Within r2SCAN ΔSCF on r2SCAN+rVV10 geometries, a surface F atom (bonded to Zr of the adsorbate; 0.1 Å below the adsorbate-free surface's top heavy atom; one of 2 alike) beside reacted ZrCl4 (split into Cl3F2Zr (with F2 from the slab, on O and Zn) and Cl (on Zn)) on fluorinated wurtzite ZnO(10-10), with 11.9 F per nm² (coverage 0.75 per nm²) (remark: its lab check passed, but had no case like this; the surface is metastable, as it has a lower form; other products may be lower) is found to have a F 1s core-level binding energy (CLBE, from the surface's pre-adsorption vacuum level, aligned to one measured peak) of 691.26 eV.
Within PBEsol on HSE06 geometries, the Nb–Ca complex ($\mathrm{Nb_{Hf}}$–$\mathrm{Ca_{Hf}}$) in monoclinic HfO$_{2}$ (charge 0, spin 1/2, about C1 symmetry, nucleus: O with 3 Hf at 2.04 to 2.19 Å, 2.79 Å from the atom with the most spin) (remark: this charge is never the stable one) is found to have a ¹⁷O isotropic hyperfine coupling constant of -5.26 MHz, an anisotropic ¹⁷O hyperfine coupling constant b (A∥ = a + 2b) of -10.3 MHz and an atomic spin population (Voronoi partitioning) of 0.065 electrons.
Within ωB97M-V//ωB97X-D3(BJ), the reactant complex of the gas-phase protolysis YCp3 + HCOOH → Y(HCOO)Cp2 + CpH (singlet spin state) (remark: not checked against measurements) is found to have an enthalpy change from the free reactants at 298 K of -62.3 kJ/mol.
Within DFT (r2SCAN), an O atom (bonded to 2 In, 1 Ga and 1 Zn at 1.86 to 2.40 Å) in amorphous In-Ga-Zn oxide (In:Ga:Zn = 3:2:1) (defect-free, quenched sample 4) (remark: such values missed their lab check; a learned potential made the glass) is found to have a ¹⁷O QCC (C_Q) of 3.68 MHz and an electric field gradient asymmetry parameter of 0.43.
The Ta–Cl complex ($\mathrm{Ta_{Zr}}$–$\mathrm{Cl_{O}}$) in baddeleyite (ZrO$_{2}$) (charge -1, spin 1/2, on the O site with 3 Zr at a mean 2.09 Å, about C1 symmetry, nucleus: Ta with 6 O at 2.09 to 2.32 Å and 1 Cl at 2.39 Å, part of the defect and with the most spin) was studied in r2SCAN on HSE06 geometries (remark: transition-metal guests' couplings missed their lab check; this charge is never the stable one; the orbital term is left out, and may be large; the isotropic part lacks core polarization; in a test radical the isotropic part was over 25% off the all-electron value), where its dipolar hyperfine coupling constant of ¹⁸¹Ta (T in A∥ = a$_{iso}$ + 2T) equals -41.6 MHz.
A Ga atom (neighbours O at 1.79, 1.84, 1.86 and 1.92 Å; nearest metal Ga at 2.86 Å; 3.55 Å from the defect) at an O vacancy (charge +2; the missing O was bonded to 3 Ga; nearest metals Ga at 2.0 Å, Ga at 2.5 Å, Ga at 3.1 Å, Ga at 3.5 Å and Ga at 3.5 Å) in amorphous Ga-Zn oxide (Ga:Zn = 2:1) was studied in DFT (r2SCAN) (remark: not checked against measurements; a learned potential made the glass; without the cell's charged background, about 0.2 eV higher per unit of positive charge; with the core hole its sign may differ), where its Ga 1s XPS binding energy shift (initial-state approximation) referenced to the mean of all Ga sites in the defect-free film equals 0.06 eV and its defect-induced initial-state shift in the Ga 1s binding energy of the same atom equals -0.31 eV.
A Zn atom (bonded to 4 O; 3.47 Å from the defect) at an O vacancy (charge 0; the missing O was bonded to 2 In and 1 Zn; nearest metals Zn at 1.2 Å, In at 1.9 Å, In at 2.1 Å, Zn at 3.2 Å and Zn at 3.4 Å) in a-In-Zn-O (cation ratio In:Zn = 1:3) was studied in HSE06 on r2SCAN geometries (remark: such values missed their lab check; a learned potential made the glass), where its ⁶⁷Zn quadrupole coupling constant (C_Q) equals 16.0 MHz.
A Zn atom (bonded to 4 O at 1.85 to 2.07 Å) in amorphous In-Ga-Zn oxide (In:Ga:Zn = 1:4:1) (defect-free, quenched sample 7) was studied in HSE06 on r2SCAN geometries (remark: such values missed their lab check; a learned potential made the glass), where its ⁶⁷Zn quadrupole coupling constant (C_Q) equals 40.4 MHz.
Within r2SCAN on r2SCAN+rVV10 geometries, a C atom (in C5O5W; bonded to O and W; C-O 1.15 Å, C-W 1.96 Å) of the adsorbed product of the step W(CO)6 → W(CO)5* + CO on hydroxylated α-Al2O3(0001), with 15.3 bridging OH per nm² (coverage 0.73 per nm²) (remark: the product may have lower forms) is found to have an atoms-in-molecules (AIM) charge on C in the ground state of 0.82 e, a final-state Bader charge of C, including the core-hole charge of 0.22 e and a Bader electrons gained by the adsorbate upon core-hole creation (overestimates the charge transfer) of 0.14.
the reaction Al(acac)(CH3)2* → Al(acac)(CH3)* + CH3* on Al/Cu-terminated θ-CuAl2(101) (acac: acetylacetonate) was studied in harmonic transition-state theory on optB88-vdW//rev-vdW-DF2 (remark: the same calculation in rev-vdW-DF2 missed its lab check on barriers), where its decadic logarithm of the forward rate coefficient in s⁻¹ at 200 °C equals 4.7, its decadic logarithm of the forward rate coefficient in s⁻¹ at 300 °C equals 6.0, its decadic logarithm of the forward rate coefficient in s⁻¹ at 400 °C equals 7.0, its lg(k$_{rev}$/s⁻¹) at 300 °C, site-normalised, unit coverages equals 1.6 and its log10 of the reactive uptake coefficient per gas-surface collision at T = 300 °C equals -2.8.
Within ωB97M-V/C-PCM//B3LYP-D4, the SiH$_{2}$(GeH$_{3}$)-GeH$_{3}$ + Cl$_{2}$ reaction in water (Si–Ge bond oxidation, cluster model of SiGe) (one-step oxidation pathway at c$_{etchant}$ = 1 M, model with 3 additional explicit H₂O) (remark: this method missed its lab check; ωB97M-V's barriers for Ge and SiGe are far above those from measured etch rates) is found to have an activation free energy at 25 °C (largest rise from the reactants or any earlier minimum) of 131.5 kJ/mol and a log10 of the per-bond transition state theory rate in s⁻¹ at 25 °C in 1 M etchant of -10.2.
Within HISS, an O vacancy with added 2 H near the interface of La-doped HfO2/SiO2 on Si(001) (0.2 Å into amorphous HfO$_{2}$ from interface 2 = first SiO$_{2}$/HfO$_{2}$ boundary) (remark: one site in one model; the same calculation in HSE06 missed its lab check) is found to have a thermodynamic charge-state transition energy (+2/0) from the top of the silicon valence band of 1.21 eV.
Within HSE06 on r2SCAN geometries, amorphous Zn$_{2}$SiO$_{4}$ with one added Zn atom (cell average, taking the minimum-energy configuration from each cell) (remark: not checked against measurements; a learned potential made the glass; charge or spin leaves the guest in some cells; a charge between them is left out, as it didn't stay on the guest) is found to have a (+2/0) thermodynamic transition level above the valence band edge of 3.22 eV.
Pt incorporated on the Ge sublattice in argutite (GeO$_{2}$) (spin-polarized, total moment 1 μB at charge state +1 and 0 μB at charge state 0) was studied in hybrid DFT (HSE06) (remark: such values missed their lab check), where its relaxation energy in charge state +1, from the equilibrium geometry of charge state 0 equals 0.68 eV, its electron–phonon coupling strength (Huang–Rhys factor) in charge state +1, from the geometry of charge state 0 equals 8.9, its effective mode energy in charge state +1, one-dimensional +1/0 configuration coordinate equals 66 meV, its relaxation energy in charge state 0, from the equilibrium geometry of charge state +1 equals 0.72 eV, its electron–phonon coupling strength (Huang–Rhys factor) in charge state 0, from the geometry of charge state +1 equals 9.3 and its effective mode energy in charge state 0, one-dimensional +1/0 configuration coordinate equals 70 meV.
Within RPBE on rescaled r2SCAN geometries, the V_Pd–B complex in Pd$_{2}$Si (palladium silicide) in #189 (Pd vacancy plus B, lowest of the inequivalent sites, 2 Si and 4 Pd around it, vacancy formation energy included, B from α-rhombohedral B, removed Pd relative to pure Pd) (remark: not checked against measurements; a site further from the vacancy may bind it more) is found to have a dissolution energy neglecting zero-point vibrations of 2.48 eV.
Within r2SCAN-D4//ωB97X-D3(BJ), the gas-phase dissociative ionization e⁻ + AsMe2(OtBu) → AsMe(OtBu) + CH3⁺ + 2 e⁻ (remark: not checked against measurements) is found to have a thermochemical threshold at 0 K of 12.60 eV.
the reaction MoH2(EtCp)2* → MoH2(cyclo[C(CH2CH2)CHCHCHCH])(EtCp)* + H* on Mo(110) was studied in harmonic transition-state theory on optB88-vdW//rev-vdW-DF2 (remark: the same calculation in rev-vdW-DF2 missed its lab check on barriers; an adsorbate's ring lies on the surface, and has nearly left its metal; it probably has a faster way to split), where its decadic logarithm of the forward rate coefficient in s⁻¹ at 200 °C equals 5.5, its decadic logarithm of the forward rate coefficient in s⁻¹ at 300 °C equals 6.6, its decadic logarithm of the forward rate coefficient in s⁻¹ at 400 °C equals 7.5 and its lg(k$_{rev}$/s⁻¹) at 300 °C, site-normalised, unit coverages equals 2.4.
Within r2SCAN+rVV10, the band of the rock of CH3 bonded to Si (the highest in wavenumber of 3 such; 3 modes per cell) at the reacting site after the step SiMe3(NMe2) → SiMe3* + NMe2* on siloxane-terminated α-quartz SiO$_{2}$(0001) (in-plane cell area of 1.4 nm²) (remark: such values missed their lab check in r2SCAN+rVV10; the product may have lower forms) is found to have a lower end of the band's harmonic frequency range of 853 1/cm, an upper end of the band's harmonic frequency range of 876 1/cm, a harmonic wavenumber ν̃ probed by a surface-normal electric field of 875 1/cm and a harmonic wavenumber for an electric field parallel to the surface of 856 1/cm.
Within ωB97X-D3(BJ), the oxidative addition Ir(CH$_{2}$CHCH$_{2}$)(CO)$_{2}$(g) + HI(g) → IrH(CH$_{2}$CHCH$_{2}$)I(CO)$_{2}$(g) (remark: the path may end in a higher isomer of the product) is found to have an I···H distance for the cleaved bond in the product of 4.32 Å, a Mayer bond index for the cleaved I-H bond in the product of 0.11, an Ir-I distance in the product (new bond) of 2.73 Å, a MBO of the newly formed Ir–I bond in the product of 0.59, an Ir-H distance in the product (new bond) of 1.59 Å and a MBO of the newly formed Ir–H bond in the product of 0.79.
the reaction Sc(Me-amd)Cp2* → ScCp2* + Me-amd* on Al/Sc-terminated Al3Sc(111) precovered with 6.9 CH3 per nm² (2.03 nm² cell, Me-amd: N,N'-dimethylacetamidinate) was studied in harmonic transition-state theory on r2SCAN+rVV10//rev-vdW-DF2 (remark: the same calculation in rev-vdW-DF2 missed its lab check on clean surfaces' barriers; the layer rearranges into a higher form than its reference, and a lower one may exist; DFT didn't follow the whole path; may be too fast, as any rise to the separated fragments isn't counted), where its decadic logarithm of the forward rate coefficient in s⁻¹ at 200 °C equals -18.8, its decadic logarithm of the forward rate coefficient in s⁻¹ at 300 °C equals -13.7, its decadic logarithm of the forward rate coefficient in s⁻¹ at 400 °C equals -10.2 and its base-10 logarithm of the reaction probability per incident gas molecule at 300 °C, if not blocked by the layer equals -26.9.
Within RPBE, a single Co adatom on one layer of pseudomorphic Cu on Pt(111) (remark: not checked against measurements; it's partly embedded in the top layer; the added element's arrangement is assumed) is found to have an E$_{d}$ (hopping, easiest direction) of 0.050 eV and a barrier for replacement of a surface-layer atom by the adatom (exchange process) of 0.174 eV.
C at an interstitial site in cubic GaAs (neutral defect with 2 unpaired electrons, concentration 1 × 10²⁰ cm⁻³) was studied in HSE06 (partly with r2SCAN force constants) + T-matrix and Boltzmann transport (remark: the same calculation in r2SCAN missed its lab check; leaves out scattering by the defect's spin or reorientation; from a small supercell, whose images affect the defect strongly; rough, as an atom is too loosely held to be harmonic), where its average rate of phonon scattering by defects at 0.5 THz equals 0.19 ns⁻¹, its average rate of phonon scattering by defects at 1 THz equals 0.68 ns⁻¹, its average rate of phonon scattering by defects at 1.5 THz equals 11 ns⁻¹, its average rate of phonon scattering by defects at 2 THz equals 52 ns⁻¹, its average rate of phonon scattering by defects at 3 THz equals 49 ns⁻¹ and its average rate of phonon scattering by defects at 4 THz equals 5.0 ns⁻¹.
Within DFT (PBEsol), antipolar orthorhombic (Pbca) HfO2 with La on 6.25% of the cation sites and Nb on 6.25% of the cation sites (clamped to the polar phase's (001) plane at 0% biaxial strain, in its own lowest orientation, one quasi-random Hf28La2Nb2O64 cell) (remark: not checked against measurements) is found to have a shortest lattice parameter of the pseudocubic cell of 5.031 Å, a length of the middle pseudocubic axis of 5.056 Å and a maximum pseudocubic lattice parameter of 5.252 Å.
An O atom (bonded to 4 In at 2.09 to 2.30 Å) in In$_{2}$O$_{3}$ in the amorphous state (defect-free, melt-quenched sample 5) was studied in HSE06 on r2SCAN geometries (remark: such values missed their lab check; a learned potential made the glass), where its ¹⁷O QCC (C_Q) equals 1.56 MHz.
An In atom (neighbours O at 2.07, 2.08, 2.14, 2.15 and 2.22 Å; nearest metal Zn at 2.98 Å; 6.47 Å from the defect) at an O vacancy holding one H (charge 0; as H on metal; the missing O was bonded to 2 Ga and 1 Zn; nearest metals Ga at 1.7 Å, Zn at 2.0 Å, Ga at 2.3 Å, Zn at 3.0 Å and Zn at 3.4 Å) in underdense amorphous InGaZnO$_{4}$ of density 5.24 g/cm³ was studied in LAK on r2SCAN geometries (remark: a learned potential made the glass; it may ionize in a larger cell; this form is never the stable one in HSE06), where its s-projected atomic spin population (PAW sphere) equals 0.002 electrons, its p-orbital spin population in the atom's PAW sphere equals 0.001 electrons and its on-site d spin population (PAW sphere) equals 0.001 electrons.
The band of the skeletal bend at C bonded to Mo and O (mixed with the skeletal bend at Mo bonded to three Al and five C; the 2nd highest in wavenumber of 4 such; 4 modes per cell) at the reacting site after the step Mo(CO)6 → Mo(CO)5* + CO* on Al(111) with no preadsorbed species (in-plane cell area of 1.1 nm²) was studied in DFT (PBEsol) (remark: not checked against measurements; the product may have lower forms), where its per-cell infrared absorption intensity for light polarized normal to the surface equals 1.4 km/mol.
Within harmonic transition-state theory on optB88-vdW//rev-vdW-DF2, the surface reaction RhCl(PF3)2_ads → Rh(PF3)2_ads + Cl_ads on Rh(211) with 11.2 × 10¹⁴ cm⁻² of preadsorbed B (in-plane cell area 1.78 nm²) (remark: the same calculation in rev-vdW-DF2 missed its lab check on clean surfaces' barriers; the surface itself rearranges; only an estimate, as no saddle converged; may be too fast, as any rise to the separated fragments isn't counted) is found to have a log10 of the reactive uptake coefficient per gas-surface collision at T = 300 °C of 0.0.
Within transition-state theory on r2SCAN+rVV10, the ligand transfer F* + In(CH3)3 → CH3* + InF(CH3)2, which hands CH3 to a top Si atom (originally bonded to 3 N and 1 F) on F/NH-terminated β-Si$_{3}$N$_{4}$(0001) (6.0 F/nm², 6.0 NH/nm²) (surface area of 1.50 nm² per cell) (remark: this method missed its lab check on barriers; a higher saddle may lie on the way) is found to have a log10 of the rate per vacant site in s⁻¹ for barrier crossing from the gas phase, 1 Torr and 150 °C of -16.4, a log10 of the rate per vacant site in s⁻¹ for barrier crossing from the gas phase, 1 Torr and 250 °C of -13.5, a log10 of the rate per vacant site in s⁻¹ for barrier crossing from the gas phase, 1 Torr and 350 °C of -11.5, a log10 k (k in s⁻¹) at 150 °C, starting from the adsorbed state of -10.1, a log10 k (k in s⁻¹) at 250 °C, starting from the adsorbed state of -6.1 and a log10 k (k in s⁻¹) at 350 °C, starting from the adsorbed state of -3.4.
Within hybrid DFT (HSE06), the vacancy–Se complex ($\mathrm{Vac_{In}}$–$\mathrm{Se_{P}}$) in zinc blende InP in #216 (charge-state-specific ground-state geometry) is found to have an Ω$_{rel}$ for q = -2 with E$_{F}$ at the valence-band maximum of -14.6 Å^3, a relaxation volume in charge state -2 with the Fermi level at the conduction band minimum of -43.0 Å^3, a dE_f/dε_∥ ((001) biaxial strain, tension positive, charge state -2, E$_{F}$ = E$_{VBM}$) of 59 meV/% and a strain derivative of the defect formation energy under uniaxial tension along [110], charge state -2, Fermi level at the VBM of 29 meV/%.
the reaction NiCp(NO)(g) + 5 HCOOH(g) → Ni(s) + 10 CO(g) + 15/2 H2(g) + NO(g) was studied in r2SCAN+rVV10//rev-vdW-DF2 (remark: this method missed its lab check, putting depositions too far uphill), where its ZPE-uncorrected reaction energy (electronic energies only) equals 13.51 eV, its reaction free energy at 200 °C with each gas at 1 bar equals 3.13 eV, its reaction free energy at 300 °C with each gas at 1 bar equals 1.39 eV and its reaction free energy at 400 °C with each gas at 1 bar equals -0.36 eV.
Within r2SCAN+rVV10, a shorted MIM structure with iridium-terminated IrAl(001) plates and a (001)-oriented P4mm PbZr$_{0.5}$Ti$_{0.5}$O$_{3}$ insulator (17 cation planes thick, ending in PbO, ordered alloy, CsCl-type IrAl strained to fit the film, abrupt single-domain model, planes counted from the interface that the polarization points away from) (remark: not checked against measurements; the electrode is strained by up to 5.7%) is found to have a g(E$_{F}$) for cation layer 1 of 0.13 per eV per cation, a g(E$_{F}$) for cation layer 2 of 0.026 per eV per cation, a g(E$_{F}$) for cation layer 3 of 0.0069 per eV per cation, a g(E$_{F}$) for cation layer 4 of 0.00077 per eV per cation, a g(E$_{F}$) for cation layer 5 of 0.00038 per eV per cation and a g(E$_{F}$) for cation layer 6 of 2.1e-05 per eV per cation.
Within r2SCAN+rVV10, a shorted capacitor of polar (Pca21) Hf0.5Zr0.5O2 (001) between N-ended TiN(111) electrodes (8 cation planes thick, ordered alloy, rock-salt TiN strained to fit the film, abrupt single-domain model, polarization counted from cubic fluorite, with 1 O added for each outermost cation at its top interface, polarized away from the top interface, at the interface that the polarization points toward) (remark: not checked against measurements; an electrode reconstructed; the film reconstructed here) is found to have an area-normalised count of contacts from film oxygen to electrode titanium of 1.3 per nm², a shortest O(film)–Ti(electrode) distance of 1.95 Å, an average O(film)–Ti(electrode) contact distance of 1.95 Å, an area-normalised count of contacts from film hafnium to electrode nitrogen of 3.8 per nm², a shortest Hf(film)–N(electrode) distance of 2.31 Å and an average Hf(film)–N(electrode) contact distance of 2.39 Å.